compound & system & theory & remark & stable charge with the Fermi level at the VBM of GaN [e] & stable charge with the Fermi level at the CBM of GaN [e] \\
\hline
C on Ga's site near the interface of Al2O3 on GaN(0001) & 5.9 Å into the GaN from interface 1, the Ga face, (0001), of GaN against Al2O3 & HISS & one site in one model; shallow levels aren't counted & 2 & 0.00 \\
N-decorated V_O near the interface between SiO$_2$ and the polar GaN surfaces & 0.7 Å into amorphous SiO$_2$ from interface 1 (Ga face, (0001), of GaN) & DFT (r2SCAN) & one site in one model; shallow levels aren't counted & 1 & -1 \\
interstitial H near the interface of pseudomorphic Al0.5Ga0.5N on GaN(0001) & 5.1 Å into the GaN from interface 2, the N face, (000-1), of GaN against Al0.5Ga0.5N, bonded to 1 N at charge +1, bonded to 3 Ga at charge -1 & TASK & one site in one model; shallow levels aren't counted; its depth differs with its charge & 1 & -1 \\
nitrogen vacancy near the Al$_2$SiO$_5$/GaN(0001) interface & 6.2 Å into GaN from interface 2, N-face GaN (000$\bar{1}$) / Al$_2$SiO$_5$, 4-fold Ga coordination & DFT (r2SCAN) & one site in one model; shallow levels aren't counted & 1 & 0.00 \\
Ga dangling bond (backed by three N) after F addition, near the Si$_3$N$_4$/GaN(1$\bar{1}$00) interface & GaN side of interface 1, d = 0.6 Å & TASK & one site in one model; shallow levels aren't counted; a lower structure may be missing; the passivant also bonds to other atoms; the carrier is trapped on other atoms nearby & 1 & 0.00 \\